{"compound": "O-precovered Ru(0001) (0.25 ML, hcp sites, 2×2)", "system": "surface Ru atom (bonded to H, O and 9 Ru; 1.1 Å below the adsorbate-free surface's top heavy atom) beside the adsorbed product of the step Ru(EtCp)2 → C14H17Ru* + H* (Ru(EtCp)2 dissociates at a C-H bond of an ethyl's CH3), at a coverage of 0.99/nm²", "method": "RPBE ΔSCF on r2SCAN+rVV10 geometries", "remark": "its lab check passed, but had no case like this; the product may have lower forms", "Ru 3d5/2 binding energy (referenced to the Fermi level, calibrated to one measured line) [eV]": 279.97, "Ru 3d5/2 core-level shift with respect to the substrate line [eV]": -0.02}